Relaxed structures from a DFT study of these cases:
- tricarbonyl(trimethylenemethane)ruthenium adsorbed on a full inhibitor layer of (tert-butyl)(dimethylamino)dimethylsilane (bound by SiMe2(tBu)(NMe2) + H* → SiC6H15* + C2H7N; 0.7 per nm²) on methylated amorphous SiO2 (a model of SiOCH), with 2.8 Si-CH3 and 1.4 OH per nm²
- the reaction O-H* + Ru(tmm)(CO)3 → O-Ru(CO)3(tmm·H)* (Ru(tmm)(CO)3 = tricarbonyl(trimethylenemethane)ruthenium) at a full inhibitor layer of (tert-butyl)(dimethylamino)dimethylsilane (bound by SiMe2(tBu)(NMe2) + H* → SiC6H15* + C2H7N; 0.7 per nm²) on methylated amorphous SiO2 (a model of SiOCH), with 2.8 Si-CH3 and 1.4 OH per nm²
- the reaction Ru(tmm)(CO)3 → Ru(tmm)(CO)2* + CO (Ru(tmm)(CO)3 = tricarbonyl(trimethylenemethane)ruthenium) at a full inhibitor layer of (tert-butyl)(dimethylamino)dimethylsilane (bound by SiMe2(tBu)(NMe2) + H* → SiC6H15* + C2H7N; 0.7 per nm²) on methylated amorphous SiO2 (a model of SiOCH), with 2.8 Si-CH3 and 1.4 OH per nm²

They can include metastable forms and reference structures, such as a clean host or a free molecule. Learned potentials proposed many of the starting structures, and made any amorphous part.

A slab (C17H40O59RuSi30), relaxed in r2SCAN+rVV10 with the first 34 atoms held:
147
Lattice="12.0481 0 0 -0.1842 12.0409 0 0 0 27.5" pbc="T T F"
H 6.495 8.504 6
H 1.397 2.37 6.221
H 5.891 4.253 6.189
H 11.44 11.547 6.235
O 0.269 11.591 6.618
O 0.771 2.226 6.933
O 8.161 3.645 7.092
H 10.633 4.226 7.212
Si 6.606 3.958 7.436
Si 6.571 8.685 7.449
Si 0.771 0.764 7.654
O 7.192 10.182 7.743
H 2.94 4.14 7.884
Si 9.444 3.98 8.027
O 5.941 2.668 8.148
O 7.549 7.546 8.092
O 5.076 8.57 8.086
O 2.237 0.405 8.21
O 6.488 5.182 8.481
O 9.145 0.083 8.704
O 11.695 0.874 8.784
O 9.067 5.368 8.81
O 3.884 10.753 8.875
O 9.703 2.679 8.951
Si 7.654 6.183 8.968
Si 7.948 10.878 9
Si 3.326 0.06 9.347
Si 10.2 1.178 9.301
Si 4.285 9.267 9.312
O 8.806 9.659 9.647
O 2.968 8.441 9.835
O 6.863 11.426 10.101
O 5.329 9.28 10.562
O 2.308 11.819 10.685
Si 3.018 4.297 9.33
O 3.024 5.893 9.461
O 4.474 1.162 9.662
Si 5.368 2.513 9.67
O 4.383 3.742 9.991
O 1.801 3.603 10.149
O 7.307 6.463 10.517
Si 2.852 7.021 10.573
O 6.538 2.626 10.809
O 10.325 1.087 10.904
Si 9.202 9.481 11.212
O 1.406 6.785 11.271
O 11.725 3.26 11.54
O 10.679 10.032 11.478
O 4.135 7.031 11.581
Si 1.296 3.316 11.664
O 9.019 7.967 11.72
Si 7.09 11.464 11.716
Si 10.467 2.33 11.932
O 9.039 3.152 11.878
Si 4.968 8.4 11.916
Si 7.576 2.408 12.039
Si 7.674 7.092 11.953
Si 2.007 0.296 12.132
O 7.932 0.843 12.061
O 8.173 10.347 12.096
O 1.966 1.93 12.211
O 0.32 11.828 12.338
O 6.407 7.965 12.518
O 1.684 4.575 12.642
Si 1.154 6.122 12.736
O 5.862 11.263 12.748
Si 11.429 10.607 12.786
O 3.975 9.248 12.864
O 7.996 5.966 13.041
O 11.692 6.136 13.333
O 0.26 9.351 13.292
O 2.746 11.626 13.26
O 10.769 1.818 13.42
O 7.063 2.751 13.539
H 9.201 3.887 13.741
O 1.933 7.173 13.719
Si 3.356 10.284 13.948
O 10.396 11.245 13.878
Si 1.133 8.471 14.337
Si 5.967 11.239 14.415
Si 10.326 0.703 14.508
O 9.159 4.275 14.625
Si 8.5 5.772 14.58
H 7.057 9.105 14.715
H 8.274 10.372 14.689
O 8.771 1.006 14.821
O 6.221 0.719 14.937
Si 7.374 1.859 14.91
Si 11.303 6.471 14.918
O 2.26 9.5 14.865
O 9.715 6.804 14.953
C 7.278 10.122 15.044
O 4.531 10.697 14.954
O 0.073 7.833 15.378
H 6.23 5.492 15.46
H 11.413 4.145 15.703
C 7.114 6.061 15.748
H 6.852 7.121 15.739
O 11.214 0.876 15.817
H 0.887 5.019 15.975
C 11.845 5.096 16.01
H 4.08 7.615 15.977
H 7.277 10.137 16.136
H 3.6 5.873 16.316
H 10.288 10.143 16.329
C 7.236 2.769 16.494
H 6.342 3.392 16.524
H 2.091 0.765 16.569
H 1.409 11.117 16.632
H 8.104 3.387 16.707
C 3.621 6.903 16.653
H 7.379 5.798 16.773
H 11.566 5.29 17.048
C 1.521 0.034 17.149
H 8.684 12.005 17.241
Si 11.804 0.593 17.336
H 7.134 2.022 17.285
H 3.227 9.432 17.406
H 11.612 9.592 17.354
C 10.605 10.015 17.368
C 2.599 7.36 17.542
H 0.37 2.932 17.808
H 9.94 9.267 17.815
C 2.786 8.682 18.052
H 1.83 11.97 18.119
H 10.736 2.644 18.247
H 2.109 5.353 18.214
C 10.544 11.322 18.167
C 9.092 11.811 18.236
C 11.738 2.209 18.262
O 6.791 8.766 18.293
C 2.159 6.396 18.504
C 5.842 8.157 18.491
H 8.46 11.05 18.708
H 9.183 0.688 18.822
Ru 4.248 7.15 18.795
H 2.111 9.043 18.818
C 5.099 5.45 18.993
O 5.589 4.419 19.078
H -0.012 2.084 19.306
H 1.467 6.708 19.276
H 0.043 10.709 19.591
C 11.055 11.059 19.589
H 10.446 10.283 20.067
H 10.999 11.951 20.218
C 4.087 7.555 20.657
O 3.95 7.806 21.764

A slab (C17H40O59RuSi30), relaxed in r2SCAN+rVV10 with the first 34 atoms held:
147
Lattice="12.0481 0 0 -0.1842 12.0409 0 0 0 27.5" pbc="T T F"
H 6.495 8.504 6
H 1.397 2.37 6.221
H 5.891 4.253 6.189
H 11.44 11.547 6.235
O 0.269 11.591 6.618
O 0.771 2.226 6.933
O 8.161 3.645 7.092
H 10.633 4.226 7.212
Si 6.606 3.958 7.436
Si 6.571 8.685 7.449
Si 0.771 0.764 7.654
O 7.192 10.182 7.743
H 2.94 4.14 7.884
Si 9.444 3.98 8.027
O 5.941 2.668 8.148
O 7.549 7.546 8.092
O 5.076 8.57 8.086
O 2.237 0.405 8.21
O 6.488 5.182 8.481
O 9.145 0.083 8.704
O 11.695 0.874 8.784
O 9.067 5.368 8.81
O 3.884 10.753 8.875
O 9.703 2.679 8.951
Si 7.654 6.183 8.968
Si 7.948 10.878 9
Si 3.326 0.06 9.347
Si 10.2 1.178 9.301
Si 4.285 9.267 9.312
O 8.806 9.659 9.647
O 2.968 8.441 9.835
O 6.863 11.426 10.101
O 5.329 9.28 10.562
O 2.308 11.819 10.685
Si 3.019 4.297 9.33
O 3.019 5.892 9.464
O 4.474 1.163 9.662
Si 5.369 2.513 9.671
O 4.386 3.744 9.991
O 1.804 3.597 10.147
O 7.3 6.467 10.513
Si 2.852 7.021 10.576
O 6.538 2.623 10.811
O 10.324 1.087 10.904
Si 9.2 9.48 11.213
O 1.408 6.787 11.28
O 11.731 3.257 11.539
O 10.677 10.031 11.477
O 4.135 7.032 11.582
Si 1.302 3.314 11.664
O 9.018 7.966 11.718
Si 7.091 11.466 11.716
Si 10.469 2.333 11.929
O 9.041 3.154 11.872
Si 7.671 7.092 11.948
Si 4.968 8.401 11.917
Si 7.58 2.41 12.04
Si 2.004 0.297 12.131
O 7.934 0.844 12.066
O 8.171 10.347 12.097
O 1.973 1.93 12.212
O 0.31 11.844 12.326
O 6.408 7.966 12.518
O 1.692 4.572 12.639
Si 1.164 6.116 12.744
O 5.862 11.265 12.747
Si 11.428 10.62 12.779
O 3.975 9.249 12.868
O 7.996 5.956 13.024
O 11.702 6.121 13.343
O 0.278 9.373 13.279
O 2.728 11.614 13.263
O 10.764 1.825 13.42
O 7.075 2.754 13.542
O 1.935 7.176 13.725
H 9.216 3.887 13.75
O 10.394 11.25 13.874
Si 3.353 10.281 13.955
Si 1.134 8.481 14.324
Si 5.965 11.242 14.413
Si 10.333 0.709 14.51
O 9.169 4.288 14.629
Si 8.499 5.779 14.563
H 7.068 9.106 14.674
H 8.275 10.383 14.747
O 8.783 1.018 14.846
O 6.234 0.719 14.939
Si 7.38 1.864 14.914
Si 11.293 6.481 14.915
O 9.707 6.825 14.926
O 2.266 9.489 14.882
C 7.266 10.112 15.048
O 4.528 10.71 14.952
O 0.064 7.848 15.358
H 6.253 5.441 15.459
O 3.545 4.81 15.564
C 7.107 6.065 15.722
H 6.791 7.109 15.664
O 11.241 0.87 15.806
H 11.401 4.177 15.758
H 0.849 5.075 16.088
C 11.807 5.141 16.061
H 7.216 10.09 16.14
H 10.561 10.114 16.296
C 7.213 2.779 16.495
H 6.275 3.335 16.524
H 2.085 1.133 16.592
C 3.606 5.256 16.617
H 8.036 3.458 16.696
H 4.096 8.312 16.652
H 1.628 11.432 16.666
H 7.389 5.861 16.755
H 11.466 5.355 17.077
C 1.61 0.337 17.174
H 1.741 7.722 17.16
H 8.802 11.791 17.246
Si 11.835 0.674 17.337
H 7.172 2.032 17.292
H -0.066 9.721 17.267
C 10.929 10.008 17.32
C 4.343 8.091 17.684
H 10.387 9.166 17.77
H 0.109 3.062 17.858
H 5.337 8.375 18.008
H 2.103 0.304 18.149
C 10.73 11.279 18.15
H 10.496 2.576 18.195
C 2.05 7.524 18.177
C 9.233 11.604 18.234
C 11.54 2.26 18.266
Ru 3.726 6.039 18.36
C 3.289 8.055 18.649
H 8.689 10.76 18.677
C 5.455 5.37 18.811
H 9.225 0.441 18.857
H 1.249 7.36 18.888
O 6.495 5.007 19.126
H 11.795 2.16 19.323
C 2.742 4.691 19.292
H 0.296 10.795 19.546
C 11.279 11.044 19.562
O 2.138 3.908 19.868
C 3.675 7.613 19.954
H 10.754 10.204 20.033
H 11.145 11.916 20.206
H 4.654 7.885 20.329
H 2.906 7.456 20.7

A slab (C17H40O59RuSi30), relaxed in r2SCAN+rVV10 with the first 34 atoms held:
147
Lattice="12.0481 0 0 -0.1842 12.0409 0 0 0 27.5" pbc="T T F"
H 6.495 8.504 6
H 1.397 2.37 6.221
H 5.891 4.253 6.189
H 11.44 11.547 6.235
O 0.269 11.591 6.618
O 0.771 2.226 6.933
O 8.161 3.645 7.092
H 10.633 4.226 7.212
Si 6.606 3.958 7.436
Si 6.571 8.685 7.449
Si 0.771 0.764 7.654
O 7.192 10.182 7.743
H 2.94 4.14 7.884
Si 9.444 3.98 8.027
O 5.941 2.668 8.148
O 7.549 7.546 8.092
O 5.076 8.57 8.086
O 2.237 0.405 8.21
O 6.488 5.182 8.481
O 9.145 0.083 8.704
O 11.695 0.874 8.784
O 9.067 5.368 8.81
O 3.884 10.753 8.875
O 9.703 2.679 8.951
Si 7.654 6.183 8.968
Si 7.948 10.878 9
Si 3.326 0.06 9.347
Si 10.2 1.178 9.301
Si 4.285 9.267 9.312
O 8.806 9.659 9.647
O 2.968 8.441 9.835
O 6.863 11.426 10.101
O 5.329 9.28 10.562
O 2.308 11.819 10.685
Si 3.019 4.284 9.318
O 3.065 5.881 9.442
O 4.479 1.156 9.665
Si 5.365 2.514 9.663
O 4.37 3.729 9.997
O 1.792 3.563 10.1
Si 2.871 7.012 10.543
O 7.321 6.388 10.55
O 6.539 2.671 10.778
O 10.355 1.099 10.903
O 1.402 6.761 11.183
Si 9.171 9.466 11.212
O 10.658 9.977 11.495
Si 1.319 3.287 11.626
O 11.75 3.272 11.565
O 4.116 7.044 11.594
O 9.065 3.199 11.745
O 8.985 7.946 11.674
Si 7.097 11.502 11.73
Si 10.46 2.368 11.913
Si 4.964 8.408 11.921
O 7.934 0.898 11.987
Si 7.621 2.476 11.967
Si 7.672 7.043 11.989
Si 1.951 0.267 12.114
O 8.163 10.361 12.104
O 1.941 1.896 12.202
O 0.268 11.783 12.296
O 6.397 7.948 12.511
O 1.803 4.548 12.556
Si 1.202 6.067 12.629
O 3.986 9.312 12.84
Si 11.398 10.568 12.795
O 5.916 11.338 12.841
O 11.74 5.981 13.201
O 8.045 6.055 13.209
O 2.622 11.576 13.269
O 10.698 1.833 13.417
O 0.178 9.303 13.372
O 7.147 2.854 13.471
O 1.931 7.134 13.632
Si 3.283 10.26 13.949
O 10.391 11.227 13.893
H 9.949 8.348 14.096
H 8.299 8.925 14.141
Si 1.084 8.358 14.328
Si 10.222 0.682 14.448
Si 5.829 11.449 14.501
O 8.63 0.862 14.635
Si 8.53 6.505 14.738
C 9.013 8.289 14.652
Si 7.395 1.931 14.808
Si 11.526 6.042 14.842
O 6.079 0.976 14.929
O 2.224 9.395 14.856
O 4.609 7.751 14.988
O 4.385 10.853 14.95
O 9.967 5.766 15.101
O 0.056 7.546 15.31
H 8.037 10.628 15.348
H 0.105 3.757 15.451
H 1.528 4.811 15.452
H 6.752 9.425 15.542
H 9.203 8.71 15.641
C 6.985 10.488 15.556
C 0.469 4.755 15.712
O 10.951 0.915 15.85
O 7.504 6.058 15.858
C 5.132 7.255 15.865
H 1.882 0.196 16.102
H 7.548 3.989 16.171
H 11.24 10.099 16.208
H 1.776 1.942 16.306
C 7.76 2.927 16.306
H 8.829 2.839 16.516
O 4.601 3.67 16.472
H 6.78 10.855 16.568
C 5.169 4.624 16.726
C 1.577 0.985 16.795
H 0.387 4.882 16.794
H 0.762 10.09 17.026
Si 11.825 0.832 17.241
H 7.216 2.543 17.172
C 11.729 10.072 17.186
Ru 5.989 6.286 17.251
H 9.497 7.267 17.414
H 9.196 11.134 17.375
H 11.483 9.106 17.642
H 2.228 0.922 17.671
H 9.379 5.516 17.66
H 11.29 3.185 17.779
H 7.642 8.658 17.891
C 9.215 6.489 18.119
C 11.263 11.222 18.082
C 11.266 2.243 18.33
C 9.755 11.083 18.314
C 4.583 6.592 18.431
C 7.125 7.869 18.423
C 7.816 6.648 18.619
H 10.243 2.092 18.682
H 9.537 10.113 18.777
H 9.87 6.572 18.994
H 9.364 11.857 18.98
H 7.659 4.56 19.052
C 7.138 5.51 19.093
O 3.708 6.799 19.143
H 6.39 8.207 19.143
H 11.91 2.352 19.206
H 1.026 11.224 19.311
C -0.058 11.144 19.429
H 6.375 5.59 19.856
H 11.785 10.18 19.911
H 11.665 11.93 20.116

A slab (C10H34O56Si30), relaxed in r2SCAN+rVV10 with the first 34 atoms held:
130
Lattice="12.0481 0 0 -0.1842 12.0409 0 0 0 27.5" pbc="T T F"
H 6.495 8.504 6
H 1.397 2.37 6.221
H 5.891 4.253 6.189
H 11.44 11.547 6.235
O 0.269 11.591 6.618
O 0.771 2.226 6.933
O 8.161 3.645 7.092
H 10.633 4.226 7.212
Si 6.606 3.958 7.436
Si 6.571 8.685 7.449
Si 0.771 0.764 7.654
O 7.192 10.182 7.743
H 2.94 4.14 7.884
Si 9.444 3.98 8.027
O 5.941 2.668 8.148
O 7.549 7.546 8.092
O 5.076 8.57 8.086
O 2.237 0.405 8.21
O 6.488 5.182 8.481
O 9.145 0.083 8.704
O 11.695 0.874 8.784
O 9.067 5.368 8.81
O 3.884 10.753 8.875
O 9.703 2.679 8.951
Si 7.654 6.183 8.968
Si 7.948 10.878 9
Si 3.326 0.06 9.347
Si 10.2 1.178 9.301
Si 4.285 9.267 9.312
O 8.806 9.659 9.647
O 2.968 8.441 9.835
O 6.863 11.426 10.101
O 5.329 9.28 10.562
O 2.308 11.819 10.685
Si 3.019 4.297 9.33
O 3.022 5.892 9.464
O 4.474 1.163 9.662
Si 5.368 2.513 9.67
O 4.386 3.743 9.992
O 1.805 3.6 10.15
O 7.304 6.462 10.516
Si 2.851 7.022 10.575
O 6.539 2.624 10.808
O 10.324 1.088 10.904
Si 9.2 9.48 11.212
O 1.405 6.785 11.274
O 11.727 3.26 11.538
O 10.679 10.026 11.477
O 4.132 7.033 11.583
Si 1.298 3.314 11.664
O 9.018 7.966 11.72
Si 7.091 11.467 11.715
Si 10.469 2.332 11.93
O 9.041 3.154 11.877
Si 4.967 8.402 11.918
Si 7.579 2.41 12.037
Si 7.672 7.091 11.951
Si 2.003 0.294 12.132
O 7.936 0.845 12.063
O 8.172 10.347 12.097
O 1.966 1.928 12.214
O 0.313 11.831 12.331
O 6.406 7.964 12.517
O 1.684 4.573 12.642
Si 1.155 6.12 12.739
O 5.861 11.272 12.745
Si 11.427 10.609 12.783
O 3.977 9.251 12.868
O 7.999 5.964 13.036
O 11.693 6.13 13.339
O 0.261 9.358 13.297
O 2.731 11.616 13.263
O 10.772 1.822 13.42
O 7.067 2.756 13.537
O 1.93 7.172 13.723
H 9.205 3.888 13.75
O 10.389 11.247 13.87
Si 3.352 10.28 13.957
Si 1.133 8.473 14.339
Si 5.96 11.247 14.411
Si 10.328 0.704 14.504
O 9.159 4.28 14.633
Si 8.499 5.776 14.577
H 7.075 9.117 14.657
H 8.271 10.402 14.733
O 8.777 1.018 14.829
O 6.228 0.725 14.94
Si 7.378 1.865 14.908
Si 11.302 6.472 14.922
O 2.264 9.49 14.878
O 9.713 6.808 14.954
C 7.267 10.121 15.039
O 4.525 10.717 14.952
H 6.23 5.481 15.443
O 0.073 7.833 15.38
H 11.459 4.142 15.687
C 7.102 6.069 15.731
H 6.822 7.124 15.693
O 11.221 0.861 15.812
C 11.837 5.104 16.029
H 0.881 5.066 16.06
H 7.223 10.091 16.13
H 10.176 10.177 16.288
C 7.233 2.776 16.493
H 6.328 3.382 16.523
H 2.058 0.728 16.601
H 8.093 3.406 16.7
H 7.36 5.832 16.764
H 1.404 11.079 16.764
H 11.485 5.271 17.049
C 1.49 0.026 17.218
H 8.819 0.017 17.262
Si 11.767 0.578 17.347
H 7.149 2.024 17.282
H 11.517 9.586 17.265
C 10.516 10.019 17.315
H 9.857 9.263 17.759
H 0.326 2.91 17.876
C 10.487 11.303 18.15
H 10.661 2.634 18.185
C 9.045 11.815 18.246
H 1.785 12.031 18.199
C 11.656 2.191 18.274
H 8.401 11.047 18.691
H 9.155 0.667 18.873
H 11.873 2.059 19.336
H -0.021 10.597 19.535
C 11.008 10.99 19.558
H 10.374 10.229 20.03
H 10.998 11.87 20.207

A slab (C16H40O58RuSi30), relaxed in r2SCAN+rVV10 with the first 34 atoms held:
145
Lattice="12.0481 0 0 -0.1842 12.0409 0 0 0 27.5" pbc="T T F"
H 6.495 8.504 6
H 1.397 2.37 6.221
H 5.891 4.253 6.189
H 11.44 11.547 6.235
O 0.269 11.591 6.618
O 0.771 2.226 6.933
O 8.161 3.645 7.092
H 10.633 4.226 7.212
Si 6.606 3.958 7.436
Si 6.571 8.685 7.449
Si 0.771 0.764 7.654
O 7.192 10.182 7.743
H 2.94 4.14 7.884
Si 9.444 3.98 8.027
O 5.941 2.668 8.148
O 7.549 7.546 8.092
O 5.076 8.57 8.086
O 2.237 0.405 8.21
O 6.488 5.182 8.481
O 9.145 0.083 8.704
O 11.695 0.874 8.784
O 9.067 5.368 8.81
O 3.884 10.753 8.875
O 9.703 2.679 8.951
Si 7.654 6.183 8.968
Si 7.948 10.878 9
Si 3.326 0.06 9.347
Si 10.2 1.178 9.301
Si 4.285 9.267 9.312
O 8.806 9.659 9.647
O 2.968 8.441 9.835
O 6.863 11.426 10.101
O 5.329 9.28 10.562
O 2.308 11.819 10.685
Si 3 4.283 9.333
O 2.918 5.869 9.539
O 4.47 1.17 9.664
Si 5.368 2.521 9.674
O 4.381 3.756 9.987
O 1.795 3.506 10.098
O 7.274 6.463 10.511
Si 2.833 7.042 10.616
O 6.537 2.644 10.818
O 10.338 1.079 10.9
Si 9.197 9.456 11.213
O 1.419 6.875 11.403
O 11.727 3.267 11.542
O 10.696 9.941 11.487
Si 1.297 3.283 11.623
O 4.135 7.046 11.595
O 8.982 7.943 11.715
Si 7.104 11.468 11.714
Si 10.484 2.314 11.936
O 9.064 3.15 11.874
Si 4.952 8.426 11.927
O 7.949 0.851 12.032
Si 7.595 2.413 12.035
Si 7.619 7.097 11.951
Si 1.993 0.278 12.13
O 8.197 10.358 12.093
O 1.94 1.909 12.218
O 0.317 11.772 12.297
O 1.756 4.561 12.544
O 6.392 8.012 12.521
Si 1.223 6.079 12.81
Si 11.469 10.532 12.773
O 5.881 11.28 12.753
O 3.952 9.271 12.871
O 7.848 5.966 13.058
O 0.349 9.287 13.253
O 2.718 11.63 13.275
O 10.817 1.767 13.404
O 7.122 2.745 13.548
O 11.806 6.007 13.476
H 9.244 3.994 13.634
H 3.92 4.27 13.608
O 2.016 7.098 13.858
O 10.459 11.174 13.883
Si 3.357 10.31 13.971
Si 1.177 8.462 14.377
Si 5.983 11.256 14.424
Si 10.38 0.643 14.489
O 9.244 4.374 14.524
Si 8.54 5.85 14.529
C 4.343 4.507 14.576
H 5.415 4.64 14.591
O 9.719 6.978 14.673
H 7.06 9.108 14.689
H 8.282 10.376 14.698
O 8.818 0.935 14.769
H 1.762 3.687 14.775
Si 7.455 1.834 14.9
O 2.28 9.509 14.904
O 4.529 10.768 14.946
O 6.271 0.733 14.959
Si 11.247 6.52 14.959
C 7.283 10.116 15.037
O 0.073 7.853 15.381
C 2.25 3.974 15.697
C 3.67 4.055 15.745
Ru 3.153 6.065 15.738
O 11.253 0.831 15.806
H 6.44 5.734 15.85
H 11.414 4.258 15.903
C 7.44 6.138 15.963
C 4.396 7.456 15.961
H 7.351 7.212 16.122
H 7.263 10.107 16.129
C 11.33 5.266 16.308
O 5.142 8.267 16.291
H 10.439 10.084 16.285
C 7.461 2.755 16.481
H 8.376 3.327 16.614
H 6.603 3.421 16.561
H 1.728 3.722 16.611
H 2.067 0.999 16.678
H 1.562 11.308 16.779
H 10.406 5.302 16.89
H 7.887 5.709 16.863
C 4.133 4.643 16.985
H 0.107 5.45 16.987
H 5.188 4.832 17.132
C 2.151 6.804 17.14
H 8.721 11.839 17.212
C 1.553 0.228 17.26
H 7.383 2.017 17.283
H 11.815 9.629 17.295
C 10.776 9.964 17.318
Si 11.783 0.607 17.359
H 10.187 9.148 17.756
H 0.065 3.002 17.915
H 3.591 4.397 17.892
O 1.658 7.188 18.109
C 10.61 11.242 18.144
H 10.444 2.52 18.196
C 9.126 11.624 18.205
H 2.013 0.2 18.25
C 11.483 2.195 18.29
H 8.541 10.799 18.627
H 9.142 0.461 18.835
H 11.701 2.075 19.354
H 0.127 10.679 19.567
C 11.125 10.982 19.565
H 10.552 10.169 20.026
H 11.021 11.859 20.209
